DFT results

bilayer of H-MoSeTe (Se-Mo-Te from the bottom) on H-MoSeTe (Te-Mo-Se from the bottom) with its upper layer shifted 1/6 of the cell's long diagonal from AbA AbA stacking, sites lettered from the bottom, anions in capitals, AbA BcB is at 1/3 by r²SCAN+rVV10 (remark: not checked against measurements) -> ΔE relative to AbA BcB stacking 54.89 meV per unit cell, interlayer distance between facing atomic planes 3.558 Å, potential step ΔV (upper minus lower vacuum) -11.2 mV
a bilayer of MoSSe (S-Mo-Se from the bottom) on MoSSe (Se-Mo-S from the bottom) midway between AbA BcB and AbA CaC stacking, at -4% biaxial strain, sites lettered from the bottom, anions in capitals by DFT-LDA (remark: not checked against measurements) -> ΔE relative to AbA BcB stacking 17.93 meV per unit cell, interlayer distance between facing atomic planes 3.070 Å